First-principles data

We ran HSE06 on C substituting for N (next to 3 Al and 3 Y) in Y2ScAlN4 [R3m] (1 in 16) and found that its computed largest energy gap near the Fermi level is 0.832 eV, its computed occupied-unoccupied gap is 0.832 eV, its total spin moment per cell is 0.998 Bohr magnetons and its maximum local spin moment is 0.310 Bohr magnetons.
We ran PET-OMAD-S (machine-learned potential) on the (11-20) surface of In2PSb [R3m] (6.6 Å film) and found that its γ_surf is 0.5 J/m^2.